{"formula": "C15 LaNi2", "sg": "Fd-3m", "xc": "DFT-r2SCAN", "mean La Bader volume [Å^3]": 19.4, "mean Ni Bader volume [Å^3]": 14.7}
{"formula": "cesium fluorosilicate", "sg": "Fm3̄m", "xc": "DFT-r2SCAN", "mean Cs Bader volume [Å^3]": 35.0, "mean Si Bader volume [Å^3]": 2.3, "mean F Bader volume [Å^3]": 15.1}
{"formula": "La2Ir2Zn", "sg": "C2/c", "xc": "DFT-r2SCAN", "mean La Bader volume [Å^3]": 21.7, "mean Ir Bader volume [Å^3]": 25.2, "mean Zn Bader volume [Å^3]": 17.3}
{"formula": "MnVF₅", "sg": "Immm", "xc": "r²SCAN+U", "mean Mn Bader volume [Å^3]": 11.1, "mean V Bader volume [Å^3]": 7.6, "mean F Bader volume [Å^3]": 15.4}
{"formula": "Sr2PbF8", "sg": "Cm", "xc": "DFT-r2SCAN", "mean Sr Bader volume [Å^3]": 16.2, "mean Pb Bader volume [Å^3]": 12.3, "mean F Bader volume [Å^3]": 13.2}
{"formula": "Rb₄Cu₃PuCl₁₂", "sg": "Fmmm", "xc": "r²SCAN+U+rVV10", "mean Rb Bader volume [Å^3]": 27.4, "mean Cu Bader volume [Å^3]": 11.5, "mean Pu Bader volume [Å^3]": 17.7, "mean Cl Bader volume [Å^3]": 28.7}
{"formula": "Mg₂MnN₂", "sg": "C2/m", "xc": "DFT-r2SCAN", "mean Mg Bader volume [Å^3]": 5.1, "mean Mn Bader volume [Å^3]": 16.5, "mean N Bader volume [Å^3]": 16.2}
{"formula": "pentaniobium trisilicide", "sg": "P6₃/mcm", "xc": "DFT-r2SCAN", "mean Nb Bader volume [Å^3]": 15.3, "mean Si Bader volume [Å^3]": 17.8}
{"formula": "CoRhGa₂", "sg": "P4/mmm", "xc": "DFT-r2SCAN", "mean Co Bader volume [Å^3]": 12.2, "mean Rh Bader volume [Å^3]": 16.1, "mean Ga Bader volume [Å^3]": 11.2}
{"formula": "CmSb₅O₁₂", "sg": "R3̄m", "xc": "DFT-r2SCAN", "⟨V_Bader⟩(Cm) [Å^3]": 16.3, "mean Sb Bader volume [Å^3]": 14.0, "mean O Bader volume [Å^3]": 13.6}
{"formula": "Ti2Fe2Co2GaAl", "sg": "P-4m2", "xc": "DFT-r2SCAN", "mean Ti Bader volume [Å^3]": 8.9, "mean Fe Bader volume [Å^3]": 14.6, "mean Co Bader volume [Å^3]": 15.2, "mean Ga Bader volume [Å^3]": 12.5, "mean Al Bader volume [Å^3]": 5.6}
{"formula": "In₂V₂O₇", "sg": "Cm", "xc": "r²SCAN+U", "mean In Bader volume [Å^3]": 12.4, "mean V Bader volume [Å^3]": 7.8, "mean O Bader volume [Å^3]": 15.2}
{"formula": "Ca₂NiRhGe₄", "sg": "Amm2", "xc": "DFT-r2SCAN", "mean Ca Bader volume [Å^3]": 13.6, "mean Ni Bader volume [Å^3]": 15.0, "mean Rh Bader volume [Å^3]": 20.4, "mean Ge Bader volume [Å^3]": 21.3}
{"formula": "V₂Ir₉Pt", "sg": "P4/mmm", "xc": "DFT-r2SCAN", "mean V Bader volume [Å^3]": 8.4, "mean Ir Bader volume [Å^3]": 15.2, "mean Pt Bader volume [Å^3]": 14.8}
{"formula": "K4Y3ScS8", "sg": "R-3m", "xc": "r²SCAN+rVV10", "mean K Bader volume [Å^3]": 20.5, "mean Y Bader volume [Å^3]": 14.4, "mean Sc Bader volume [Å^3]": 10.6, "mean S Bader volume [Å^3]": 32.7}
{"formula": "LaCoGe₃", "sg": "I4mm", "xc": "DFT-r2SCAN", "mean La Bader volume [Å^3]": 21.0, "mean Co Bader volume [Å^3]": 14.3, "mean Ge Bader volume [Å^3]": 19.2}
{"formula": "CaY2Ga2", "sg": "P4/mbm", "xc": "DFT-r2SCAN", "mean Ca Bader volume [Å^3]": 16.4, "mean Y Bader volume [Å^3]": 20.4, "mean Ga Bader volume [Å^3]": 35.5}
{"formula": "BaCa2LaAu4", "sg": "R-3m", "xc": "DFT-r2SCAN", "mean Ba Bader volume [Å^3]": 27.8, "mean Ca Bader volume [Å^3]": 14.9, "mean La Bader volume [Å^3]": 22.2, "mean Au Bader volume [Å^3]": 34.5}
{"formula": "Gd₂YIrAu₂In₃", "sg": "Amm2", "xc": "DFT-r2SCAN", "mean Gd Bader volume [Å^3]": 18.1, "mean Y Bader volume [Å^3]": 16.0, "mean Ir Bader volume [Å^3]": 25.7, "mean Au Bader volume [Å^3]": 29.8, "mean In Bader volume [Å^3]": 22.0}
{"formula": "RbMgPuCl₆", "sg": "P3̄1c", "xc": "r²SCAN+U", "mean Rb Bader volume [Å^3]": 29.5, "mean Mg Bader volume [Å^3]": 5.6, "mean Pu Bader volume [Å^3]": 20.7, "mean Cl Bader volume [Å^3]": 35.1}
{"formula": "Hf₃Te", "sg": "I4̄", "xc": "DFT-r2SCAN", "mean Hf Bader volume [Å^3]": 19.7, "mean Te Bader volume [Å^3]": 28.8}
{"formula": "ScMn₂B₄", "sg": "Immm", "xc": "DFT-r2SCAN", "mean Sc Bader volume [Å^3]": 8.5, "mean Mn Bader volume [Å^3]": 9.9, "mean B Bader volume [Å^3]": 9.0}
{"formula": "Sn₃IrS₈", "sg": "R3̄m", "xc": "r²SCAN+rVV10", "mean Sn Bader volume [Å^3]": 14.8, "mean Ir Bader volume [Å^3]": 15.2, "mean S Bader volume [Å^3]": 25.1}
{"formula": "RbS2", "sg": "I-42d", "xc": "r²SCAN+rVV10", "mean Rb Bader volume [Å^3]": 28.8, "mean S Bader volume [Å^3]": 32.2}